First-principles data

DD-PBE0 on r2SCAN geometries predicts that an interstitial Zr impurity in hydrogenated silicon nitride dielectric (amorphous SiN:H, [H] = 20 at.%) (electron chemical potential at midgap) (remark: not checked against measurements; the glass is a bond-switching model; no lower charge was tried; the guest binds to a flaw of the glass in some cells) has a most stable charge state of 0.00 e.

r2SCAN predicts that an interfacial In dangling bond backed by two P and one O, with H added, in HfO$_2$ on In-terminated InP(001) (1.0 Å from interface 2 on the InP side, bottom cation-terminated InP(001) surface in contact with HfO$_2$) (remark: one site in one model; this method missed its lab check) has a In-H bond length (charge state 0) of 1.759 Å, a harmonic In-H stretch wavenumber (charge state 0) of 1638 cm-1, an anharmonic In-H stretch wavenumber (charge state 0) of 1572 cm-1, a harmonic In-D stretch wavenumber (charge state 0) of 1164 cm-1 and an anharmonic In-D stretch wavenumber (charge state 0) of 1130 cm-1.

r2SCAN with semicore states predicts that an O atom (bonded to 1 In and 3 Zn at 1.97 to 2.16 Å) (the lower in coupling of 2 such) in indium zinc oxide (amorphous, 1 In per 2 Zn) (defect-free quenched configuration #4) (remark: such values missed their lab check; a learned potential made the glass) has a quadrupole coupling C_Q of ¹⁷O of -2.54 MHz.

DD-RSH-CAM predicts that a C dopant on an O site in monoclinic Ga$_2$O$_3$ (Wyckoff position 4i, 3-fold coordinated by Ga, average bond length 1.87 Å) (remark: an unsure finite-size correction; the host's gap may be too wide) has a transition level above valence band (+6/+4) of 2.97 eV and a transition level below conduction band (+6/+4) of 2.75 eV.

HSE06 predicts that the Cl interstitial in cubic BP (charge state +1) (remark: from a small supercell, whose images affect the defect strongly) has a distance from Cl to B (the nearest B) of 1.73 Å, a stretching force constant between Cl and B (the nearest B) of 19.1 eV/Å², a distance from Cl to P (the nearest P) of 1.93 Å, a stretching force constant between Cl and P (the nearest P) of 23.0 eV/Å², a distance from Cl to B (the 2nd nearest B) of 2.33 Å and a stretching force constant between Cl and B (the 2nd nearest B) of 4.8 eV/Å².

DD-RSH-CAM predicts that interstitial Ru in Ga3AlP4 (P-43m) (an ordered alloy) (remark: a lower state may be missing; less sure for a partly filled d or f shell; a charge may not be stable; this method missed its lab check) has a transition level above valence band (0/-2) of 2.25 eV and a transition level below conduction band (0/-2) of 0.13 eV.

r2SCAN gives the Pt interstitial in orthorhombic Si2 Ti1 (Cmcm) (remark: not checked against measurements) a solution energy (against bulk Pt) of 1.15 eV.

HISS gives the O interstitial near the SiO$_2$/4H-SiC(1$\bar{1}$00) interface (0.1 Å into the amorphous SiO2 from interface 2, bonded to 1 C + 2 Si at charge +2, bonded to 2 Si at charge -2, Fermi level at the VBM of 4H-SiC, against O2 molecules) (remark: one site in one model; its rebonding leaves an atom further out short of a bond; its depth differs with its charge; not checked against measurements) a formation energy (charge -1) of 2.18 eV and a formation energy (charge -2) of 4.89 eV.